Simulation summary

Compound; Space group; System; Theory; Remark; Calculated electronic band gap [eV]
ordered ScSe0.8S0.2(010) surface; No. 71; film thickness 10.7 Å; DFT (PBEsol); -; 0.00
AtBr2Cl; No. 36; -; DFT-LDA; -; 0.75
AlTaZrC(10-10) surface; No. 186; film thickness 10.9 Å; HSE12s; -; 0.00
Ga8Ni6Mg(0001) surface; No. 148; film thickness 9.6 Å; HSE06 hybrid DFT; -; 0.00
Bi2NiF8; No. 12; two-dimensional crystal, 1-layer; HSE06 hybrid DFT; not the ground state; 5.29
IrNaRb2Br6(10-10) surface; No. 164; film thickness 6.4 Å; DFT (PBEsol); -; 1.81
Co5Ta4; -; thin film exposing the (100) face, ~12 Å thick ({110} of the parent cubic lattice), outermost Co replaced by Ni; HSE06 hybrid DFT; -; 0.00
ordered Cd0.8Hg0.2Se0.4Te0.6(010) surface; No. 160; film thickness 4.5 Å; DFT (PBEsol); -; 1.79
LiAg3Cu2P2S8; C2; -; HSE06 hybrid DFT; -; 2.68
MoTiN(100) surface; No. 129; film thickness 6.1 Å; r2SCAN meta-GGA; -; 0.00
Ti6CrMnIr4; Amm2; -; HSEsol; -; 0.00
SnGa2Mn2; No. 164; -; vdW-DF-C09; -; 0.00
In3MgBa; -; thin film exposing the (100) face, roughly 7 Å in thickness, outermost In sites occupied by Ga; DFT (PBEsol); -; 0.00
LaIrGe2Si; I4mm; (100) surface, 8.8 Å film; r2SCAN+SOC; -; 0.00
Al5Co4Rh; No. 123; -; r2SCAN+rVV10; -; 0.00
Ni2As(111) surface; No. 225; film thickness 15.6 Å; HSEsol; -; 0.00